Calculated properties

compound, space group, system, method, remark, result
gaseous Sn(GeH3)Cl3⁺, -, "doublet, cation of: trichloro(germyl)tin", ωB97X-D3(BJ), -, zero-point energy correction 0.723 eV; harmonic wavenumber of the lowest-frequency vibration 32 1/cm; highest ν_harm 2273 1/cm
[Zn(C2H4NO2)(H2O)4]⁺ cation in water, -, "octahedral, singlet, ligand bound by 1 amine N and 1 carboxyl O; ligand, in any protonation state: glycinate", ωB97M-V/SMD//B3LYP-D4 with 12 explicit outer waters, -, combined IAO charge of all outer-sphere H2O molecules 0.24 e
beta-Si3N4, P63/m, "vanadium (V, which isn't a vacancy) on Si's site", DD-RSH-CAM, this method missed its lab check on levels, "ZPL energy for electron capture by the 0 charge state 4.09 eV; Franck–Condon shift for electron capture at charge 0 0.89 eV; mean phonon energy ħω for electron capture at q = 0 115 meV; Huang–Rhys factor S (lower bound, electron capture, q = 0) 7.8; classical CC-diagram barrier to nonradiative electron trapping by a defect of charge 0 2.86 eV; emission peak energy for radiative electron capture in charge state 0 3.20 eV"
antipolar orthorhombic (Pbca) Hf0.5Zr0.5O2, -, "clamped to the polar phase's (001) plane at 0% biaxial strain, in its own lowest orientation, one quasi-random Hf16Zr16O64 cell", HSE06 on r²SCAN+rVV10 geometries, not checked against measurements, "highest occupied level relative to that of the polar Pca2_1 film, aligned at the anions -0.13 eV; CBM relative to the polar Pca21 film's CBM, anion-aligned -0.16 eV"
free-standing α-PbO2-type (Pbcn) TiO2(100) slab with 4 cation layers, -, "clean slab, indexed to a 4.5 × 5.5 × 4.9 Å bulk cell", one-shot HSE06 on r²SCAN+rVV10 orbitals and geometries, not checked against measurements; the k-mesh can miss a band edge, VBM depth below the mean vacuum level of the two faces 8.83 eV
Si0.5Ge0.5(100)-(2×1) with its dimer atoms each bearing one H, -, "etch step (*Ge)2(*SiH)Ge(OH) + H2O(g) → (*Ge)2Ge(OH)2 + *SiH2 (H2O breaking the Ge-Si dimer bond), 1.22 nm² surface cell", rev-vdW-DF2//r²SCAN+rVV10, r2SCAN+rVV10 missed its lab check on barriers; one random arrangement of the alloy, "E(TS) − E(adsorbed state) 1.32 eV; ETS relative to the separated reactants 0.88 eV; Eb,rev 1.18 eV"
bare Rh(111), -, "Cl atom (in Cl3Ti; bonded to Ti, and to Rh of the surface; one of 2 alike) of the adsorbed product of the step TiCl4 → TiCl3* + Cl*, coverage 1.01 per nm²", r²SCAN+rVV10, the product may have lower forms, d(Cl–Ti) 2.31 Å; d(Cl–Rh_surf) 2.44 Å; vertical position with respect to the top non-H surface atom prior to adsorption 2.5 Å
Zr(cyclo[CCHCHCHCH])(CH3)2Cp adsorbed on Si-terminated ZrSi2(021) (axes c < a < b), -, -, rev-vdW-DF2, -, smallest bond length between C of the adsorbate and Si of the surface 1.89 Å; smallest bond length between C of the adsorbate and Zr of the surface 2.71 Å; smallest bond length between H of the adsorbate and Zr of the surface 2.35 Å; maximum Zr-C bond length within the adsorbate 2.73 Å; d_Zr–H of the adsorbed species 2.29 Å; longest C-C bond length in the adsorbate 1.44 Å
the aqueous oxidation of the Ge-Si bond of GeH(SiH3)(OH)-SiH3 (a cluster model of SiGe) by H2O2, -, "3 further explicit waters, etchant at 1 mol/L, multistep oxidation", ωB97M-V/C-PCM//B3LYP-D4, this method missed its lab check; the change with temperature is unreliable; ωB97M-V's barriers for Ge and SiGe are far above those from measured etch rates, per-bond log10 TST rate (rate in s⁻¹) for 1 M etchant at T = 80 °C -1.2
SiCl2I2 on the Ru/Si-terminated CsCl-type RuSi(110) surface, -, -, r²SCAN+rVV10//rev-vdW-DF2, "the same calculation in rev-vdW-DF2 missed its lab check; some starts fell apart, so it may be short-lived", "adsorption energy E_ads (negative = bound) -1.16 eV; E_form using HCl, SiH4, HI and H2 gases as references -4.15 eV"
"bare CoSi2(111), ending in a Si-Co-Si trilayer", -, "surface Co atom (bonded to 7 Si, and to C of the adsorbate; 1.2 Å below the adsorbate-free surface's top heavy atom) beside intact adsorbed W(CO)6, coverage 0.91 per nm²", r²SCAN ΔSCF on r²SCAN+rVV10 geometries, "its lab check passed, but had no case like this; partly dissociated, with a bond stretched by over 18%; its calibration, in a metal, may not carry over; at best metastable, as a reacted form is lower", "Co 2p3/2 binding energy (referenced to the Fermi level, calibrated to one measured line) 778.58 eV"
monoclinic ZrO2, P21/c, "F on O's site next to a vacancy of O, in its lowest form at each charge", HSE06, not checked against measurements, defect relaxation volume for q = 0 0.3 Å3
indium antimonide, -, "Cu in an interstitial position, μi = μi(pure element) for every species", rev-vdW-DF2 with HSE06 band edges, an unsure finite-size correction; a lower state may be missing; not checked against measurements, formation energy with the Fermi level at midgap 0.93 eV; defect charge state q (EF at midgap) 1 e
dissociative electron capture by gaseous SiHClBrI to give SiHBrI⁻ and atomic chlorine, -, -, r²SCAN-D4//ωB97X-D3(BJ), not checked against measurements, thermodynamic threshold (T = 0 K) 1.93 eV
reaction Ru(PhEt)(chd)(g) + 14 O2(g) → Ru(s) + 14 CO2(g) + 9 H2(g), -, "PhEt: ethylbenzene, chd: 1,3-cyclohexadiene", rev-vdW-DF2, "this method missed its lab check, putting depositions too far uphill", reaction energy from total electronic energies -54.99 eV; ΔG at 200 °C with each gas at 1 bar -60.63 eV; ΔG at 300 °C with each gas at 1 bar -61.54 eV; ΔG at 400 °C with each gas at 1 bar -62.49 eV
amorphous oxide with a metal composition of In:Ga:Zn = 3:2:1, -, "Zn atom (neighbours O at 1.93, 2.01, 2.09, 2.15 and 2.21 Å; nearest metal In at 3.07 Å), undefected host, quenched structure no. 1", r²SCAN, not checked against measurements; a learned potential made the glass, initial-state contribution to the Zn 1s binding energy shift from the average over Zn atoms in the defect-free film -0.10 eV
O-deficient site (V_O) with added N close to the a-Al2O3/a-In3GaZn2O8 interface, -, 0.4 Å from interface 1 on the amorphous In3GaZn2O8 side, TASK, one site in one model; shallow levels aren't counted; the passivant doesn't stay bonded at the defect, equilibrium trap charge state with EF at Ev of a-In3GaZn2O8 2 e; stable defect charge for the Fermi level at the bottom of the conduction band of amorphous In3GaZn2O8 -1 e
gaseous TiI, -, name: titanium monoiodide, r²SCAN-D4//ωB97X-D3(BJ), an electronic state is unsure, IP_vert 6.96 eV
H-covered GaP(001)-2×2, -, "reaction SiH4(g) + H* → SiH3* + H2(g) (exchange with a surface group; the molecule's H atom bonds to the surface group's H atom, and the rest of the molecule stays on the surface) at a surface P atom, one H on each dimer, 1.18 nm² cell", ωB97M-V//r²SCAN+rVV10, not checked against measurements, "barrier height referenced to the adsorbed state 1.86 eV; TS energy vs. separated reactants 1.54 eV; activation energy of the reverse reaction starting from the adsorbed products 1.07 eV; energetic span of the reaction path, desorption included (largest rise from any state to a later one) 1.86 eV"
nitrided SiO2 layer on (11-20)-oriented 4H-SiC, -, N atom (bonded to 3 Si at 1.76 to 1.78 Å; 1.8 Å from the defect's centre; 0.9 Å into the 4H-SiC from the interface) at a Si dangling bond (backed by two C and one N) (charge 0; spin moment 1 μB; 0.7 Å into the 4H-SiC from the interface) in a stack, PBEsol ΔSCF on HSE06 geometries, atoms' shifts narrowly missed their lab check; one small model of the interface; the mean of any spin-split line, "binding energy of the nitrogen 1s core level from the top of the 4H-SiC valence band, calibrated using one experimental line 396.66 eV"
an O vacancy holding one H in amorphous InGaZnO4, -, mean over 4 sites with 1 In + 1 Ga + 2 Zn around the site, HSE06, a learned potential made the glass; not checked against measurements; in r2SCAN it would probably ionise first at some sites, "lowest activation energy for one-step transfer of H from metal to oxygen forming OH, charge +1 1.58 eV"
polar orthorhombic (Pca21) ZrO2 with Lu on 12.5% of the cation sites and compensating vacancies on 3.12% of the O sites, -, "stress-free, one quasi-random Zr28Lu4O62 cell, uniform polarization reversal with the polar and spacer layers swapping roles", HSE06 on r²SCAN+rVV10 geometries, not checked against measurements, ferroelectric switching energy barrier 28.8 meV per formula unit
"dissociative electron ionisation of isolated Mo(C6H6)(CO)2 (products: Mo(CO)2, C6H6⁺, 2 e⁻)", -, -, PBE0-D3(BJ)//ωB97X-D3(BJ), not checked against measurements; a ground state's spin is unsure, thermodynamic threshold (T = 0 K) 11.95 eV
"H⁻ formation from gaseous SeH(SiH3) by electron-induced ion-pair dissociation, leaving Se(SiH3)⁺", -, -, PBE0-D3(BJ)//ωB97X-D3(BJ), not checked against measurements, thermodynamic threshold (T = 0 K) 11.67 eV
amorphous SiO2 with 4.1 OH/nm², -, "dimethylbis(methylcyclopentadienyl)hafnium adsorbed, 1.45 nm² supercell, gas pressure 10 Pa", transition-state theory on ωB97M-V//r²SCAN+rVV10, not checked against measurements; one patch of a glass that a learned potential made; the slab has a lower form, "base-10 logarithm of the equilibrium fractional coverage of the intact adsorbate at 250 °C, without reactions -3.7"
bare Co(0001) slab, -, "acetic acid adsorbed, 0.84 nm² supercell", rev-vdW-DF2//r²SCAN+rVV10, this method missed its lab check on desorption, "adsorption energy of the intact molecule, negative when bound -0.72 eV"
Lu adatom on Al/Lu-terminated C15 Al2Lu(110), -, "ideal bulk truncation, energetically most favorable termination", PBEsol, the same calculation in r2SCAN missed its lab check on pure metals' adatoms; its lowest form is Lu on Al's site plus Al adatom; this ideal face wouldn't be stable in equilibrium, "migration energy Em for motion along [-110] 1.62 eV; diffusion activation energy Q = E_f + Em along [-110], stoichiometric crystal at 300 °C 2.21 eV; migration barrier along [-110] relative to the lowest metastable state on the path 1.42 eV"
In3AlAs4, P-43m, "La on Al's site, an ordered alloy", HSE06, -, only stable charge state q 0.00 e
Pca2₁ HfO2, -, "biaxial strain -3% in the (111) film plane, domain-wall-free switching through Pbcm with oxygen anions penetrating the cation planes", r²SCAN, the same calculation in r2SCAN+rVV10 missed its lab check; real films switch at far lower fields, "intrinsic coercive field from the maximum slope of the switching path, forward 16.6 MV/cm; Ec,int from the path's maximum slope, backward direction 16.6 MV/cm"
aqueous SiCl3-Cl + OH⁻ reaction (Si-Cl bond broken), -, "plus 3 explicit H2O, etchant conc. 1 M, proceeding associatively", PBE0-D3(BJ)/SMD//B3LYP-D4, this method missed its lab check; the change with temperature is unreliable, per-bond log10 TST rate (rate in s⁻¹) for 1 M etchant at T = 80 °C 3.1
2H-MoTe2 (P63/mmc) with As on 2.08% of the Te sites (5.4×10²⁰ cm⁻³), -, "bulk layered crystal, periodic array of neutral dopants, at the undoped r2SCAN+rVV10 lattice, no spin-orbit coupling", LAK on r²SCAN+rVV10 geometries, the same calculation in HSE06 missed its lab check, "optical m* (undoped host, RBA, same hole density p) 1.18 m0; unscreened plasmon energy of the undoped host at matched hole density in the rigid-band approximation (RBA) 0.794 eV"
amorphous SiBCN with 8% H (modelled as Si28B24N54C8H10), -, one H2O molecule, transition-state theory on r²SCAN+rVV10, "not checked against measurements; the glass is a bond-switching model; may hold only below about 10^-3 Pa; for the intact gas, which may also react with the glass; may be too low, as a cell with no path isn't counted; uncertain by an order of magnitude or more; a real film may be far more permeable; in some cells what the saddle joins is unconfirmed, or the barrier is only a lower bound for its path, or a lower path may be missing, or the gas only turns or shifts at the saddle", "log10 P (P in mol m⁻¹ s⁻¹ Pa⁻¹, dilute gas, 25 °C, median of 4 cells) -21.1"